Calculated properties

According to DD-PBE0 on HSE06 geometries, the yttrium–niobium complex ($\mathrm{Y_{Hf}}$–$\mathrm{Nb_{Hf}}$) in monoclinic HfO$_{2}$ (charge +1, spin 1/2, about C1 symmetry, nucleus: Nb with 7 O at 1.88 to 2.24 Å, part of the defect, 3.71 Å from the atom with the most spin) has a net unpaired spin inside the atomic Voronoi polyhedron of -0.002 electrons.